transition-state theory on r2SCAN+rVV10 (no better than guessing on published processes) gives the initial uptake of tetrakis(dimethylamido)hafnium after the inhibitor 3-hexyne (100 Pa; a layer with a one-molecule gap in each cell wherever it stays) on clean Co(0001) vs. amorphous HfO₂ with 6.7 OH/nm² (precursor partial pressure 10 Pa) (remark: this method missed its lab check on sticking probabilities; first steps on ideal surfaces, not a film's selectivity; one patch of a glass that a learned potential made; this approach missed its lab check on selectivity; uptake on Co(0001) is rough) a log10(R_Co(0001)/R_HfO₂) for uptake at 150 °C of -12.3, a log10(R_Co(0001)/R_HfO₂) for uptake at 250 °C of -11.7 and a log10(R_Co(0001)/R_HfO₂) for uptake at 350 °C of -11.3.